orthorhombic nickel silicide (Ni2Si) (Pnma), Cr substitutional on Ni, most stable of the symmetry-inequivalent sites, chemical-potential limits from the pure elements or the onset of spontaneous vacancies, other compounds neglected by RPBE on r2SCAN geometries (remark: not checked against measurements) -> solution energy of Cr under Ni-rich conditions, relative to bulk Cr 0.89 eV, solution energy of Cr under Si-rich conditions, relative to bulk Cr 0.12 eV
hexagonal titanium aluminum carbide (Ti2AlC) (P6_3/mmc), Ni substitutional on Ti by optB86b-vdW on r2SCAN geometries (remark: not checked against measurements) -> Ni impurity formation energy, referenced to bulk Ni and bulk Ti 2.45 eV
added Ni atom in a-Hf2Si2O5N2, in the 0 charge state, mean over the most stable site of each cell by HSE06 on r2SCAN geometries (remark: not checked against measurements; a learned potential made the glass) -> solution energy relative to a free Ni atom -2.23 eV
NbC (Fm-3m), interstitial Na by PBEsol on r2SCAN geometries (remark: not checked against measurements; the ideal crystal is unstable in this method; it pushes an atom of C off its site) -> E_sol(Na) vs. bulk Na 9.11 eV
tetragonal Ti2CN (I4_1/amd), Fe at an interstitial site, ordered alloy by PBEsol on r2SCAN geometries (remark: not checked against measurements) -> E_sol(Fe) vs. bulk Fe 5.88 eV
Mo2C (Pbcn), Zn on Mo's site by r2SCAN (remark: not checked against measurements) -> Zn impurity formation energy, referenced to bulk Zn and bulk Mo 1.54 eV
hexagonal tantalum boride (TaB2) (P6/mmm), Cl at a vacancy trap on the Ta sublattice, Cl neighboring 10 B and 2 Ta, vacancy creation included, reference states: Cl2(g) for added Cl, elemental tantalum for removed Ta by r2SCAN+rVV10 on rescaled r2SCAN geometries (remark: not checked against measurements; the real crystal is probably full of vacancies, unlike this ideal one) -> heat of solution without zero-point correction 6.76 eV, impurity solution energy after r2SCAN zero-point correction 6.80 eV
orthorhombic titanium silicide (TiSi2) (Cmcm), Re substitutional on Si, most stable of the symmetry-inequivalent sites, chemical-potential limits from the pure elements or the onset of spontaneous vacancies, other compounds neglected by r2SCAN (remark: not checked against measurements) -> solution energy of Re under Ti-rich conditions, relative to bulk Re 0.57 eV, solution energy of Re under Si-rich conditions, relative to bulk Re 1.27 eV
cubic hafnium nitride (HfN) (Fm-3m), Ir at an interstitial site by RPBE on r2SCAN geometries (remark: not checked against measurements; it pushes an atom of N off its site) -> E_sol(Ir) vs. bulk Ir 8.41 eV
cubic Mo-Al compound Mo3Al (Pm-3n), P at a vacancy trap on the Mo sublattice, P coordinated by 11 Mo and 1 Al, one Al displaced from its site onto the Mo sublattice, vacancy formation energy included, P referenced to P2 gas and removed Mo to elemental Mo by PBEsol on rescaled r2SCAN geometries (remark: not checked against measurements) -> heat of solution without zero-point correction -0.49 eV, impurity solution energy after r2SCAN zero-point correction -0.48 eV
hexagonal niobium nitride (NbN) (P-6m2), Fe substitutional on N, Δμi ≤ 0 and vacancy E_f ≥ 0 as the only bounds on the rich limits, no limits from other compounds by PBEsol on r2SCAN geometries (remark: not checked against measurements) -> solution energy of Fe under Nb-rich conditions, relative to bulk Fe 5.66 eV, solution energy of Fe under N-rich conditions, relative to bulk Fe 8.32 eV
tetragonal molybdenum silicide (MoSi2) (I4/mmm), Cl at a vacancy trap on the Mo sublattice, Cl coordination: 5 Si, incl. E_f(V_Mo) vs. elemental Mo, Cl source: HCl, H2 released by r2SCAN+rVV10 on rescaled r2SCAN geometries (remark: not checked against measurements; vacancy energies converge slowly with the cell's size in this crystal) -> heat of solution without zero-point correction 7.26 eV, impurity solution energy after r2SCAN zero-point correction 7.26 eV